DFT results

compound; space group; theory; remark; mixing energy relative to Na₂In₃Pb₃ and Na₂In₃Sn₃ in the Pmmm structure [meV atom⁻¹]
orthorhombic Na₂In₃Sn₂Pb; Pmmm, orthorhombic; PBE+D3(BJ); doubtful: it includes the strain energy of another functional's geometry; 2.404